Formula  Space group  System  Functional  Remark  Result  lab value
hexagonal CdSc₂SnO₆  P6̄m2  -  MACE-MPA-0 (machine-learned potential)  -  C44 39.12 GPa; ν (Hill average) 0.415  -
tetragonal sodium niobium oxide  P4/mbm  -  PBE  -  density 4.446 g cm⁻³; average nearest-neighbor distance 2.105 Å; unit-cell parameter a 5.542 Å; cell length c 3.986 Å; shortest interatomic distance involving Nb 1.993 Å  a = 5.564, c = 3.943 Å (phase II, tetragonal, 873 K); NaNbO3 (orthorhombic, Pbcm): density = 4.55 g/cm³
B2 FeCo  Pm3̄m  -  PBE  -  unit-cell parameter a 2.842 Å; density 8.305 g cm⁻³; average nearest-neighbor distance 2.461 Å  a = 2.856 Å (wairauite), density = 8.23 g/cm³ (wairauite, calculated from X-ray cell)
BeZn3Te4  P3m1  +1.8% shear strain between [1-100] and [0001]  PET-OMat-S (machine-learned potential)  without LO-TO splitting  highest phonon wavenumber at q = 0 (without LO–TO splitting) 450 cm-1  -